## unsupported (011) nanosheet comprising 8 cationic layers of antipolar Pbca-ZrO2, indexed on a 10.1 × 5.3 × 5.1 Å cell, with 6 H2O taken up on each face per 74 Å² cell
r2SCAN+rVV10 results
remark: not checked against measurements
tensile surface stress along the 7.32 Å in-plane lattice vector (compression negative): 0.96 N/m
surface stress τ transverse to the 7.32 Å unit-cell edge (τ > 0 tensile): 0.49 N/m
absolute shear surface stress along the 7.32 Å lattice vector: 0.40 N/m